Simulation summary

| formula | space group | case | theory | remark | result |
|---|---|---|---|---|---|
| the aqueous reaction H2O2 + Ga(OH)2(SbH2)(H2O) → H2O + Ga(OH)2(OSbH2)(H2O) | - | undissociated molecules at 1 mol/L in pure water, no explicit solvent | LC-ωPBE-D3(BJ)/SMD//B3LYP-D4 | checked against only a few measurements | ΔG_rxn at 25 °C -346.4 kJ mol⁻¹ |
| amorphous In-Ga-Zn oxide (In:Ga:Zn = 1:3:2) | - | Zn atom (bonded to 4 O; 3.38 Å from the defect) at interstitial H (charge -1; as a hydroxyl; nearest metals Ga at 2.4 Å, Zn at 2.6 Å, In at 2.9 Å, Zn at 3.0 Å and Zn at 3.0 Å) | LAK on r2SCAN geometries | such values missed their lab check; a learned potential made the glass; metals trap two of the electrons, and in HSE06 such forms are almost never as stable as charge +1; includes a lasting rearrangement of the glass | ⁶⁷Zn quadrupole coupling constant (C_Q) 25.2 MHz |
| YAl3N4 | Cm | interstitial Cu, an ordered alloy | HSE06 hybrid DFT | this charge state isn't settled | nearest-neighbour Cu–N distance, charge state +1 1.83 Å; nearest-neighbour Cu–N distance, charge state -1 2.17 Å |
| TiN | Fm-3m | vacancy-mediated migration of Cu, replacing nitrogen, with a nitrogen-site vacancy as its partner | optB86b-vdW on r2SCAN geometries | the same calculation in r2SCAN missed its lab check | E_a for diffusion at constant c_v 2.84 eV |
| dimer-reconstructed Si(100)-(2×1) surface with each dimer atom capped by one H | - | etch step (*Si)2(*SiH)SiF + HF(g) + NH3(g) → (*Si)2SiF2 + *SiH2 + NH3(g) (HF breaking the Si-Si dimer bond, with NH3 as the proton's relay), 1.18 nm² surface cell | r2SCAN+rVV10 | not checked against measurements | co-adsorption energy of both molecules before reaction (negative if bound) -1.02 eV; overall reaction energy, separated reactants to separated products -1.59 eV; final-state energy before desorption, relative to the separated reactants -1.79 eV; energy of the desorbed gaseous product relative to its adsorbed state 0.20 eV |
| the reaction Mo(NH)Cl3* → MoNCl3* + H* on Mo/N-terminated β-Mo2N(001) | - | - | harmonic transition-state theory on RPBE//rev-vdW-DF2 | - | log10 of the backward rate constant in site⁻¹ s⁻¹ at 300 °C and unit coverages 3.1 |
| an isolated pair of neutral Sb and Pt atoms | - | lowest electronic state found, relative to the separate atoms | scalar-relativistic ωB97M-V | not checked against measurements; lacks spin-orbit coupling, which matters here | pair potential V(r) at r = 1.2 Å 133.4 eV; pair potential V(r) at r = 1.3 Å 85.44 eV; pair potential V(r) at r = 1.4 Å 54.19 eV; pair potential V(r) at r = 1.5 Å 33.26 eV; pair potential V(r) at r = 1.6 Å 19.66 eV; pair potential V(r) at r = 1.8 Å 5.170 eV |
| InGaZnO4 | P2/m | Se substitutional on O, cation-ordered structure, O site coordinated by 1 Ga + 3 In, average distance 2.15 Å, total magnetic moment 0 μB for q = +6 and 1 μB for q = +5, metastable configuration for q = +6 | HISS | it has rearranged away from the named sites; the same atoms are lower as another defect; one charge is never the lowest (negative U); an unsure charge correction; one vibration describes it poorly; such values missed their lab check | dimensionless Huang–Rhys coupling constant S for the defect relaxing in charge state +6 from its charge +5 geometry 63; effective phonon frequency ħΩ for charge state +6 in the +6/+5 configuration coordinate diagram 48 meV; effective phonon frequency ħΩ for charge state +5 in the +6/+5 configuration coordinate diagram 25 meV |
| B2 TiRe | - | - | r2SCAN + Boltzmann transport with electron-phonon scattering | this method missed its lab check | electron-phonon resistivity ρ_e-ph at T = 295 K 6.56 uOhm cm; electron mean free path at 295 K, ρλ/ρ_ph 9.55 nm |
| monoclinic HfO2 | P21/c | pair made of a Sn substitutional on Hf and the H interstitial, charge state +1 | r2SCAN meta-GGA | - | mean QTAIM charge q(O) of 3 atoms 3.1 Å from the centre of the defect -1.35 e; Q_Hf (Bader, single atom at r = 3.1 Å from the defect centre) 2.64 e; Q_O (Bader, single atom at r = 3.2 Å from the defect centre) -1.31 e; Q_O (Bader, single atom at r = 3.3 Å from the defect centre) -1.34 e; Q_O (Bader, single atom at r = 3.6 Å from the defect centre) -1.30 e; Q_Hf (Bader, single atom at r = 4.1 Å from the defect centre) 2.65 e |
| RuAl | Pm-3m | random distribution of Al on the Ru sublattice, c = 6.1/100 per lattice site, or 12% relative to Ru sites only, static ions, directional average | PBEsol + Kubo-Greenwood | not checked against measurements | residual electrical resistivity 57.2 uOhm cm; specific residual resistivity of the defects ρ_0/c 9.3 μΩ cm per % of sites |
| clean GaN(11-20) surface | - | reaction Mg(C5H5)2(g) → MgC5H5* + C5H5* (dissociative adsorption; MgC5H5 goes to the Ga atom and C5H5 to the N atom) at two bonded surface atoms (bare Ga and bare N), 1.14 nm² surface cell | r2SCAN+rVV10 | this method missed its lab check on barriers; a higher saddle may lie on the way; a lower path may exist; crowded by its periodic images; one fragment hasn't reached its own site; the saddle covers only a later part of the step; the saddle covers only part of the step | activation energy relative to the initial point of the path 1.24 eV; E_TS − E(separated reactants) -0.47 eV; energy barrier of the reverse step 0.83 eV; overall reaction barrier, maximum energy rise from any state to a subsequent state 1.24 eV |
| grain-boundary diffusion of O along the (10-12)[1-210] symmetric tilt boundary of hcp Ru | - | - | RPBE | the same calculation in r2SCAN missed its lab check | Q along [1-210] (formation + migration) 0.77 eV; Q along [10-1-1] (formation + migration) 2.20 eV; activation energy difference relative to bulk diffusion, along the easiest direction -0.21 eV; activation energy of the triple product sδD_gb minus that of bulk diffusion (easiest direction) -1.40 eV |
| one bismuth atom on a free-standing graphene sheet with a double-vacancy defect | - | - | HSE06+rVV10 on r2SCAN+rVV10 geometries | not checked against measurements; leaving the opening costs more | through-plane migration barrier across the sheet from the landing site 2.31 eV |
| CH3NCH2_ads on cobalt (0001) | - | - | r2SCAN+rVV10//rev-vdW-DF2 | the same calculation in rev-vdW-DF2 missed its lab check on binding energies | harmonic Gibbs free energy of adsorption at 10 Pa and 200 °C -0.36 eV; harmonic Gibbs free energy of adsorption at 10 Pa and 300 °C -0.09 eV; harmonic Gibbs free energy of adsorption at 10 Pa and 400 °C 0.18 eV |
| amorphous indium gallium zinc oxide with an atomic ratio of In:Ga:Zn = 4:1:1 | - | In atom (bonded to 4 O; 2.87 Å from the defect) at an O vacancy holding one H (charge -1; as H on metal; the missing O was bonded to 3 In and 1 Ga; nearest metals In at 2.2 Å, In at 2.2 Å, Ga at 2.6 Å, In at 2.9 Å and In at 3.0 Å) | LAK on r2SCAN geometries | such values missed their lab check, which had only other elements; a learned potential made the glass; metals trap two of the electrons, and in HSE06 such forms are almost never as stable as charge +1; includes a lasting rearrangement of the glass | ¹¹⁵In quadrupolar coupling constant C_Q 138 MHz |